| Compound | Case | Functional | Remark | Result |
|---|---|---|---|---|
| (111)-oriented silicon in which every top surface atom carries one H atom | etch step (*Si)3Si• + HBr(g) → (*Si)3SiBr + H(g) (the dangling bond taking Br from HBr), lateral cell size: 1.15 nm² | transition-state theory on r²SCAN+rVV10 | this method missed its lab check on barriers; semilocal DFT tends to lower or remove radicals' barriers | log10 of the rate of crossing the barrier in s⁻¹ (from the gas at 1 Torr, per free site, 25 °C) 1.7; log10 of the rate of crossing the barrier in s⁻¹ (from the gas at 1 Torr, per free site, 250 °C) 2.7; log10 of the rate of crossing the barrier in s⁻¹ (from the gas at 1 Torr, per free site, 600 °C) 3.4; log10 of the rate constant of crossing the barrier in s⁻¹ (from the adsorbed state, 25 °C) 6.0; log10 of the rate constant of crossing the barrier in s⁻¹ (from the adsorbed state, 250 °C) 9.4; log10 of the rate constant of crossing the barrier in s⁻¹ (from the adsorbed state, 600 °C) 11.2 |
| hydroxylated α-cristobalite SiO2(101) with 4.9 single silanols per nm² | reaction O-WF5* + SiH4 → O-WHF4* + SiH3F (ligand swap with a co-reactant; following O-H* + WF6 → O-WF5* + HF; the grafted W is bonded to one O of the surface), 1.63 nm² simulation cell | transition-state theory on HSE06-D3(BJ)//r²SCAN+rVV10 | not checked against measurements | log10 of the rate of crossing the barrier in s⁻¹ (from the gas at 1 Torr, per free site, 100 °C) -10.1; log10 of the rate of crossing the barrier in s⁻¹ (from the gas at 1 Torr, per free site, 200 °C) -7.6; log10 of the rate of crossing the barrier in s⁻¹ (from the gas at 1 Torr, per free site, 300 °C) -6.0; log10 of the rate of crossing the barrier in s⁻¹ (from the gas at 1 Torr, per free site, 400 °C) -4.8; log10 of the rate constant of crossing the barrier in s⁻¹ (from the adsorbed state, 100 °C) -4.6; log10 of the rate constant of crossing the barrier in s⁻¹ (from the adsorbed state, 200 °C) -1.4 |